Formula  Theory  Remark  Result
amorphous La0.49Ti0.45Ta0.06O1.78  r2SCAN with HSE06's shift  a learned potential made the glass  calculated Tauc-plot optical bandgap 4.58 eV; index of refraction at 633 nm 2.164
amorphous Al0.52P0.27B0.21O1.77  r2SCAN+rVV10  a learned potential made the glass  density (d) 2.491 g/cm^3; modulus of elasticity in tension 74.5 GPa; mean cationic coordination number ⟨CN⟩ 4.00; average bond length 1.649 Å; formation energy per atom -2.83 eV per atom
amorphous Hf0.47Al0.4La0.13O1.73  r2SCAN+rVV10  a learned potential made the glass  density (d) 6.841 g/cm^3; modulus of elasticity in tension 132 GPa; mean cationic coordination number ⟨CN⟩ 5.75; average bond length 2.078 Å; formation energy per atom -3.55 eV per atom
amorphous Ge0.27Te0.73  r2SCAN with HSE06's shift  a learned potential made the glass; this method failed a lab check: Tauc gap, between like materials  calculated Tauc-plot optical bandgap 0.617 eV
amorphous Ge0.4Ti0.37Nb0.23O2.12  r2SCAN+rVV10  a learned potential made the glass  density (d) 3.985 g/cm^3; modulus of elasticity in tension 69.1 GPa; mean cationic coordination number ⟨CN⟩ 4.84; average bond length 1.856 Å; formation energy per atom -2.55 eV per atom
amorphous Se-Si-Te (20 at.% Si and 20 at.% Te, balance Se)  a learned potential  -  mass per unit volume 3.881 g/cm^3; number density of atoms 29.77 atoms/nm³; mean coordination number 2.426
amorphous silicon-carbon-nitrogen-hydrogen (45 at.% Si, 22 at.% C, 11 at.% N and 22 at.% H, 2.372 g/cc)  r2SCAN+rVV10  a learned potential made the glass  modulus of elasticity in tension 150 GPa; average bond length 1.946 Å; formation energy per atom -0.0941 eV per atom; mean normal stress (positive in compression) -2.4 GPa
amorphous As0.1Sb0.2Te0.17Se0.53  r2SCAN+rVV10  a learned potential made the glass  density (d) 5.112 g/cm^3; modulus of elasticity in tension 18.8 GPa; average bond length 2.606 Å; formation energy per atom -0.0716 eV per atom
amorphous yttrium zirconium oxynitride (Zr/(Y+Zr) = 0.14, N/(N+O) = 0.29)  r2SCAN+rVV10  a learned potential made the glass  density (d) 5.129 g/cm^3; modulus of elasticity in tension 114 GPa; mean cationic coordination number ⟨CN⟩ 5.68; average bond length 2.281 Å; formation energy per atom -3.12 eV per atom
amorphous Ge0.4Te0.43S0.17  r2SCAN+rVV10  a learned potential made the glass  density (d) 4.885 g/cm^3; modulus of elasticity in tension 24.0 GPa; mean coordination number 2.79; average bond length 2.552 Å; formation energy per atom -0.0250 eV per atom
amorphous Si3H2 (1.896 g/cc)  r2SCAN+rVV10  a learned potential made the glass  modulus of elasticity in tension 61.4 GPa; mean coordination number 4.00; average bond length 2.340 Å; formation energy per atom 0.175 eV per atom; mean normal stress (positive in compression) 1.6 GPa
amorphous Sn62In27Al11 oxide  DFT (r2SCAN)  a learned potential made the glass  static relative permittivity 14.0
amorphous Al0.4Ga0.3Zn0.2Mg0.1O1.35  r2SCAN with HSE06's shift  a learned potential made the glass  index of refraction at 633 nm 1.773
amorphous Ti49Hf31Sr13Ta7 oxide  DFT (r2SCAN)  a learned potential made the glass  static relative permittivity 21.0
amorphous Zr0.69Sc0.31O1.84  r2SCAN with HSE06's shift  a learned potential made the glass  calculated Tauc-plot optical bandgap 5.19 eV; index of refraction at 633 nm 2.145
amorphous Ge0.25Sb0.32Te0.13S0.3  r2SCAN with HSE06's shift  a learned potential made the glass  index of refraction at 1550 nm 4.316
amorphous aluminum silicon hafnium oxynitride (Si/(Al+Si+Hf) = 0.28, Hf/(Al+Si+Hf) = 0.17, N/(N+O) = 0.41)  r2SCAN with HSE06's shift  a learned potential made the glass  calculated Tauc-plot optical bandgap 4.48 eV; index of refraction at 633 nm 1.943
amorphous Hf76Nb24 oxide  DFT (r2SCAN)  a learned potential made the glass  static relative permittivity 18.7
amorphous Ti0.51W0.22Si0.15Nb0.12O2.28  r2SCAN with HSE06's shift  a learned potential made the glass  calculated Tauc-plot optical bandgap 4.06 eV; index of refraction at 633 nm 2.148
amorphous hafnium aluminum oxynitride (Al/(Hf+Al) = 0.2, N/(N+O) = 0.25)  r2SCAN with HSE06's shift  a learned potential made the glass  calculated Tauc-plot optical bandgap 4.05 eV; index of refraction at 633 nm 2.203
amorphous Si0.71Ta0.29O2.15  a learned potential  -  mass per unit volume 3.546 g/cm^3; number density of atoms 62.95 atoms/nm³; mean cationic coordination number 4.327
amorphous hafnium aluminum zirconium oxynitride (Al/(Hf+Al+Zr) = 0.26, Zr/(Hf+Al+Zr) = 0.17, N/(N+O) = 0.29)  DFT (r2SCAN)  a learned potential made the glass  static relative permittivity 20.7
amorphous silicon aluminum oxynitride (Al/(Si+Al) = 0.15, N/(N+O) = 0.52)  r2SCAN+rVV10  a learned potential made the glass  density (d) 2.861 g/cm^3; modulus of elasticity in tension 178 GPa; mean cationic coordination number ⟨CN⟩ 4.03; average bond length 1.718 Å; formation energy per atom -1.91 eV per atom
amorphous In0.57Sn0.19Zn0.17Ge0.07O1.55  r2SCAN+rVV10  a learned potential made the glass  density (d) 6.524 g/cm^3; modulus of elasticity in tension 110 GPa; mean cationic coordination number ⟨CN⟩ 5.45; average bond length 2.101 Å; formation energy per atom -1.75 eV per atom
amorphous zirconium hafnium lutetium oxynitride (Hf/(Zr+Hf+Lu) = 0.25, Lu/(Zr+Hf+Lu) = 0.12, N/(N+O) = 0.5)  r2SCAN with HSE06's shift  a learned potential made the glass  calculated Tauc-plot optical bandgap 3.07 eV; index of refraction at 633 nm 2.558
amorphous Ge0.5Sb0.11Te0.19Se0.2  r2SCAN+rVV10  a learned potential made the glass  density (d) 5.250 g/cm^3; modulus of elasticity in tension 33.9 GPa; mean coordination number 3.14; average bond length 2.586 Å; formation energy per atom 0.0200 eV per atom
amorphous Hf0.56Si0.26La0.18O1.91  DFT (r2SCAN)  a learned potential made the glass  static relative permittivity 15.0
amorphous Sn0.13Ge0.18Sb0.06Se0.63  DFT (r2SCAN)  a learned potential made the glass  static relative permittivity 14.8
amorphous Ge0.23Sb0.11Se0.42S0.24  r2SCAN with HSE06's shift  a learned potential made the glass; this method failed a lab check: Tauc gap, between like materials  calculated Tauc-plot optical bandgap 1.86 eV
amorphous Ni0.72Ta0.23W0.05  DFT (r2SCAN)  a learned potential made the glass  density (d) 12.39 g/cm^3; mean coordination number 12.2; average bond length 2.596 Å; formation energy per atom -0.103 eV per atom
amorphous Ge0.49Te0.23Se0.28  r2SCAN with HSE06's shift  a learned potential made the glass  index of refraction at 1550 nm 4.147
amorphous B79N21 at 2.943 g/cm³  r2SCAN+rVV10  a learned potential made the glass  modulus of elasticity in tension 531 GPa; mean coordination number 5.10; average bond length 1.690 Å; formation energy per atom -0.147 eV per atom; mean normal stress (positive in compression) 15 GPa